- C30H24MnN4O8 [P-1, #2]: r2SCAN+rVV10 average volume per atom 9.6 Å³/atom
- ordered Rb0.5Na0.5GaBr4 [R-3, #148]: r2SCAN+SOC spin splitting of the valence band 0.00 meV, spin-splitting parameter α of the valence band 0.00 eV Å, energy separation of the spin-split conduction bands 0.00 meV, SOC-induced spin-splitting parameter α (conduction band) 0.00 eV Å
- Br5FTl6 [C2/m, #12]: r2SCAN+rVV10 shifted to the HSE06 gap refractive index n (λ → ∞) 2.27, electronic dielectric constant 5.16, 589 nm refractive index 2.43, static electronic birefringence 0.034, optical birefringence at 589 nm 0.052, E_onset (direct absorption, α = 1/μm) 2.79 eV
- Ba2GeS5 [Cm, #8]: r2SCAN+rVV10 slope of E_g versus pressure -82.8 meV/GPa, calculated V(dE_g/dV) 2.96 eV, calculated derivative of the smallest direct gap with respect to ln V 2.53 eV, modulus of hydrostatic compression 35.7 GPa
- Zr2MoIn [P4/mmm]: r²SCAN Bader partial charge averaged over Zr sites 1.12 e, Bader partial charge averaged over Mo sites -1.25 e, Bader partial charge averaged over In sites -0.99 e
- P2Pd8Y [C2/m, #12]: r²SCAN average Bader volume of Y 15.0 Å3, average Bader volume of Pd 16.6 Å3, average Bader volume of P 13.3 Å3
- Br3KV [P63/mmc, #194]: HSE magnitude of the largest V magnetic moment within atomic spheres 2.53 Bohr magnetons
- In3MgRhY [Pmma, #51]: r²SCAN (remark: metallic, and in good metals electrons carry most of the heat) B/G 2.06, longitudinal wave velocity 4.31 km s⁻¹, shear-wave speed c_s 2.34 km s⁻¹, mean sound velocity v_m 2.61 km s⁻¹, T_D 279 K, minimum lattice contribution to the thermal conductivity 0.64 W/mK
- TmPtGa [Pnma]: r²SCAN D(E_F) with spin-orbit interaction 0.41 per eV per atom
- GdIrSi3 [I4mm, #107], 193Ir Mössbauer resonance: r²SCAN Ir IS vs. Ir metal 0.78 mm/s
- ordered Hf0.5Zr0.5N [P63/mmc, #194]: r²SCAN Hf 5d contribution to N(E_F) in states per eV per Hf atom 0.070, Zr 4d contribution to N(E_F) in states per eV per Zr atom 0.12, N 2p contribution to N(E_F) in states per eV per N atom 0.022
- Ba2La2Bi2P [I4/mmm]: r2SCAN+rVV10 V_zz(Ba) -12.8 ×10²¹ V/m², Ba-site field-gradient asymmetry parameter 0.00, absolute value of eQV_zz/h at the barium nucleus 73.2 MHz, Ba NQR frequency ν_NQR (highest line) 36.6 MHz, V_zz(La) -29.1 ×10²¹ V/m², La-site field-gradient asymmetry parameter 0.27
- C6H6O5S [P21/c]: r2SCAN+rVV10 effective electron mass along c* 2.1 m₀, electron mass parallel to the a-axis 20 m₀, conduction-band effective mass along b 43 m₀
- N6Sc3Ti2Zr [C2/m, #12]: r²SCAN spectral reflectance R(λ) at 450 nm 18 %, spectral reflectance R(λ) at 550 nm 15 %, spectral reflectance R(λ) at 633 nm 39 %, spectral reflectance R(λ) at 650 nm 50 %
- Tl5AuCl8 [I-4]: r2SCAN+rVV10 occupied Cl 3p band centre relative to the VBM -2.42 eV
- Ti5Mn4Ga [P4/mmm]: r²SCAN Ti 3d contribution to N(E_F) in states per eV per Ti atom 0.53, Mn 3d contribution to N(E_F) in states per eV per Mn atom 0.71, Ga 4s contribution to N(E_F) in states per eV per Ga atom 0.008, Ga 4p contribution to N(E_F) in states per eV per Ga atom 0.19